Calculated properties

At the r2SCAN level, C2/m β-Ga2O3 with 4.17% As-for-Ga substitution (1.6×10²¹ dopants per cm³) (periodic array of neutral dopants, site beside 6 O, at the undoped r2SCAN lattice, site symmetry m) (remark: not checked against measurements; another form is close in energy, and other methods may prefer it) shows a lattice strain along a if the cell were freed of 0.697 %, a lattice strain along b if the cell were freed of 0.417 %, a lattice strain normal to a and b if the cell were freed of 0.277 %, a linear lattice strain per dopant density of 2.92 Å³ and a theoretical change in the band gap from the dopants' lattice strain alone of -0.109 eV.